First-principles data

[r²SCAN] Ti6NbIr5 (space group Cmmm): real dielectric function ε1(633 nm) = -2.6, dielectric loss factor ε″ at 633 nm wavelength = 39
[r²SCAN] Pd7SnTe2 (space group I4/mmm): real dielectric function ε1(633 nm) = -7.7, dielectric loss factor ε″ at 633 nm wavelength = 11
[r²SCAN] Y3Ni2In4 (space group P-6, #174): real dielectric function ε1(633 nm) = 2.4, dielectric loss factor ε″ at 633 nm wavelength = 25
[r²SCAN] La2Pd4CuZn3 (space group P-4m2, #115): real dielectric function ε1(633 nm) = -4.9, dielectric loss factor ε″ at 633 nm wavelength = 13
[r2SCAN+rVV10] Ca2PtGa (space group R3m, #160): real dielectric function ε1(633 nm) = -7.0, dielectric loss factor ε″ at 633 nm wavelength = 7.0
[r²SCAN] Ag2CuGaSe4 (space group I-4): real dielectric function ε1(633 nm) = 0.08, dielectric loss factor ε″ at 633 nm wavelength = 1.1
[r²SCAN] ScPtAs (space group F-43m): real dielectric function ε1(633 nm) = 19, dielectric loss factor ε″ at 633 nm wavelength = 12
[r2SCAN+rVV10] Tl5Mg3Br12 (space group P-62m): real dielectric function ε1(633 nm) = 3.7, dielectric loss factor ε″ at 633 nm wavelength = 0.19
[r²SCAN] Ac4RhIr2 (space group C2/m, #12): real dielectric function ε1(633 nm) = 5.6, dielectric loss factor ε″ at 633 nm wavelength = 16
[r²SCAN] TaFe2Ir (space group P4/mmm, #123): real dielectric function ε1(633 nm) = 1.0, dielectric loss factor ε″ at 633 nm wavelength = 28
[r²SCAN] Cu2Au4Ga (space group I4/mmm, #139): real dielectric function ε1(633 nm) = -11, dielectric loss factor ε″ at 633 nm wavelength = 11
[r²SCAN] NbRuAu (space group Cmcm, #63): real dielectric function ε1(633 nm) = 10, dielectric loss factor ε″ at 633 nm wavelength = 40
[r²SCAN] SrScAl4 (space group F-43m, #216): real dielectric function ε1(633 nm) = 4.9, dielectric loss factor ε″ at 633 nm wavelength = 30
[r²SCAN] Y2RuPtAl4 (space group Amm2): real dielectric function ε1(633 nm) = -1.8, dielectric loss factor ε″ at 633 nm wavelength = 17
[r²SCAN] HfNi7As2 (space group I4/mmm, #139): real dielectric function ε1(633 nm) = -5.2, dielectric loss factor ε″ at 633 nm wavelength = 26
[r²SCAN] Mg2HfZr4 (space group Cmmm): real dielectric function ε1(633 nm) = -8.9, dielectric loss factor ε″ at 633 nm wavelength = 21
[r²SCAN] Zr3Mn2Cu (space group P4/mmm): real dielectric function ε1(633 nm) = -2.8, dielectric loss factor ε″ at 633 nm wavelength = 15
[r²SCAN] Y2CuGa3 (space group P3m1, #156): real dielectric function ε1(633 nm) = 7.2, dielectric loss factor ε″ at 633 nm wavelength = 27
[r2SCAN+rVV10] Ba2In2Bi5 (space group P4/mmm, #123): real dielectric function ε1(633 nm) = -9.5, dielectric loss factor ε″ at 633 nm wavelength = 19
[r²SCAN] Nb5Ir (space group Cmmm): real dielectric function ε1(633 nm) = -4.9, dielectric loss factor ε″ at 633 nm wavelength = 36
[r²SCAN] In2TiTa2S6 (space group C2/m, #12): real dielectric function ε1(633 nm) = 4.3, dielectric loss factor ε″ at 633 nm wavelength = 8.5
[r²SCAN] NbPd4Cu (space group C2/m, #12): real dielectric function ε1(633 nm) = 4.1, dielectric loss factor ε″ at 633 nm wavelength = 30
[r²SCAN] Co2PdGe2 (space group P4/mbm): real dielectric function ε1(633 nm) = 1.0, dielectric loss factor ε″ at 633 nm wavelength = 16
[r²SCAN] ZrMn4Al (space group F-43m): real dielectric function ε1(633 nm) = -6.8, dielectric loss factor ε″ at 633 nm wavelength = 29
[r²SCAN] CoPtZn2 (space group P4/mmm): real dielectric function ε1(633 nm) = -8.1, dielectric loss factor ε″ at 633 nm wavelength = 25
[r²SCAN] Nb6Mo5Zn (space group Immm, #71): real dielectric function ε1(633 nm) = -5.1, dielectric loss factor ε″ at 633 nm wavelength = 32
[r²SCAN] Y2RuGe (space group P21/m): real dielectric function ε1(633 nm) = -3.1, dielectric loss factor ε″ at 633 nm wavelength = 19
[r²SCAN] Ta3Ru4Ga (space group P4/mmm, #123): real dielectric function ε1(633 nm) = 16, dielectric loss factor ε″ at 633 nm wavelength = 24
[r²SCAN] L12 ScIn3: real dielectric function ε1(633 nm) = -17, dielectric loss factor ε″ at 633 nm wavelength = 29
[r²SCAN] ZrTi3In2N2 (space group P3m1, #156): real dielectric function ε1(633 nm) = 1.6, dielectric loss factor ε″ at 633 nm wavelength = 22
[r²SCAN] TaCrB4 (space group P6/mmm): real dielectric function ε1(633 nm) = -6.0, dielectric loss factor ε″ at 633 nm wavelength = 28
[r²SCAN] TiCd (space group P4/nmm, #129): real dielectric function ε1(633 nm) = 1.1, dielectric loss factor ε″ at 633 nm wavelength = 25